| crystal | system | method | remark | instantaneous projectile kinetic energy (t = 33.5 fs) [eV] | instantaneous projectile kinetic energy (t = 43 fs) [eV] | instantaneous projectile kinetic energy (t = 62.9 fs) [eV] | instantaneous projectile kinetic energy (t = 92.2 fs) [eV] | instantaneous projectile kinetic energy (t = 121.9 fs) [eV] | instantaneous projectile kinetic energy (t = 141.5 fs) [eV] |
|---|---|---|---|---|---|---|---|---|---|
| fluorinated (-111) surface of monoclinic HfO$_2$ with 18.3 fluorine atoms per square nanometer | one impact of a neutral 25 eV Ne atom, polar angle 0°, aim 0.1 Å from highest Hf, trajectory clearing F at 1.8 Å above the top by 0.54 Å and Hf at the top by 0.10 Å, T$_{slab}$ = 0 K, depth origin at the host's highest atom, positive downward | r2SCAN molecular dynamics | one trajectory, not a mean | 5.54 | 4.33 | 4.49 | 4.54 | 4.54 | 4.60 |